{"formula": "amorphous InGaZnO4", "case": "Zn atom (bonded to 4 O; 3.81 Å from the defect) at an O vacancy holding one H (charge -1; as H on metal; the missing O was bonded to 1 Ga and 2 Zn; nearest metals Ga at 1.8 Å, Zn at 2.1 Å, In at 2.5 Å, Zn at 3.0 Å and Zn at 3.4 Å)", "xc": "HSE06 on r²SCAN geometries", "remark": "such values missed their lab check; a learned potential made the glass; metals trap two of the electrons, and in HSE06 such forms are almost never as stable as charge +1; includes a lasting rearrangement of the glass", "⁶⁷Zn quadrupole coupling constant (C_Q) [MHz]": -17.2}